Computed values

- K4CaSnSe2Te2 in Pm: DFT (r2SCAN) mean distance between the Ca site and its first-shell neighbors 2.708 angstrom
- Ca9Te2Se in C2/m: DFT (r2SCAN) mean distance between the Ca site and its first-shell neighbors 3.765 angstrom
- K2CaZnSTe2 in Cm: DFT (r2SCAN) mean distance between the Ca site and its first-shell neighbors 2.613 angstrom